{"compound": "AlNiCoTa", "space_group": "F-43m, #216", "system": "Nb(Ta), substitution level 1/8", "method": "DFT (PBEsol)", "unit-cell parameter a [Å]": 5.902, "average distance from the dopant site to its 8 nearest neighbors [Å]": 2.563, "relative change in volume per atom [%]": 0.200}
{"compound": "Si2C", "space_group": "I-4m2", "system": "(100) surface, 9.7 Å film", "method": "MACE-MPA-0 (machine-learned potential)", "γ_surf [J/m^2]": 1.68}
{"compound": "Pd2Te2SeS", "system": "Br substituting for Se in a sheet, 1 in 4", "method": "vdW-DF-cx", "remark": "doubtful: it includes the strain energy of another functional's geometry", "substitutional energy [eV]": -0.01}
{"compound": "AgIr₂Mg₆(11-20) slab", "space_group": "P-3m1, #164", "system": "thickness t = 6.8 Å", "method": "HISS", "electronic DOS in a window of about ±0.2 eV centered on the Fermi energy [states/eV per atom]": 0.389}